DFT-PBEsol run on NiAgCu4Al2 in R3m, -1.6% axial strain in the [11-20] direction finished: DOS within ~0.2 eV of E_F = 0.303 states/eV per atom, E(ε) − E(0) = -0.136 meV atom⁻¹, uniaxial tensile stress (negative in compression) = 0.153 GPa